Simulation summary

Crystal	Space group	System	Functional	Result	lab value
cubic BaTiO3	Pm-3m	+3% shear strain between [001] and [110]	WC	calculated bandgap 1.72 eV	unstrained BaTiO3 (Pm-3m): band gap 3.41 eV (thermal gap from high-temperature equilibrium conductivity (above 600 C), conductivity minimum vs PO2)
Mo4NbAl3	P4/mmm, No. 123	-	r2SCAN meta-GGA	electronic density of states near the Fermi level (within about 0.2 eV) 0.559 states/eV per atom	-